Calculated properties

DFT-LDA predicts that VAu2 (space group Cmcm, orthorhombic) has an electronic density of states near the Fermi level (within about 0.4 eV) of 0.942 states/eV per atom and a maximum local spin moment of 1.883 μ_B.
DFT-LDA predicts that YB2 (space group P6/mmm) (on the lattice of NpB2) has an electronic density of states near the Fermi level (within about 0.4 eV) of 0.494 states/eV per atom.
DFT (PBEsol) gives RuIr2Co (space group Pmmm) (spins up-up-down) (remark: doubtful) an electronic density of states near the Fermi level (within about 0.4 eV) of 1.191 states/eV per atom, a maximum local spin moment of 0.000 μ_B and an E − E(parallel-spin start) of 13.20 meV per Co atom.
hybrid DFT (HSE06) gives FeCo3Si2 (space group C2/m, monoclinic) (C2/m site ordering, fraction of unlike pairs = 41%) an electronic density of states near the Fermi level (within about 0.4 eV) of 0.247 states/eV per atom, a spin polarization around the Fermi energy of -1.30 % and a maximum local spin moment of 2.201 μ_B.
rev-vdW-DF2 predicts that HfZrTiNi4As3P (space group Pm, monoclinic) (under biaxial strain of +2% in the (001) plane) (remark: doubtful: the average over energy may be far from the value at the Fermi level itself, and can even change the other way) has an electronic density of states near the Fermi level (within about 0.4 eV) of 0.433 states/eV per atom.
DFT (r2SCAN) predicts that MnPt2Zn (space group R-3m) has an electronic density of states near the Fermi level (within about 0.4 eV) of 0.404 states/eV per atom and a maximum local spin moment of 4.062 μ_B.
optB88-vdW gives WNi2Si3 (space group Pmc21, orthorhombic) (under biaxial strain of -1.5% in the (100) plane) an electronic density of states near the Fermi level (within about 0.4 eV) of 0.234 states/eV per atom.
DFT (r2SCAN) predicts that Cr5Al2CN2 (space group R-3m, rhombohedral) (ferromagnetic configuration) has an electronic density of states near the Fermi level (within about 0.4 eV) of 0.452 states/eV per atom, a spin polarization around the Fermi energy of 4.15 % and a maximum local spin moment of 2.521 μ_B.